DFT results

crystal; symmetry; case; method; Seebeck coefficient at 300 K (doping 1e+18 per cm³) [μV/K]; Seebeck coefficient at 300 K (doping 1e+19 per cm³) [μV/K]; Seebeck coefficient at 300 K (doping 1e+20 per cm³) [μV/K]; Seebeck coefficient at 300 K (doping 1e+21 per cm³) [μV/K]
Pb2TeO5; C2/c; electrons; r2SCAN + spin-orbit coupling; -458; -264; -101; -38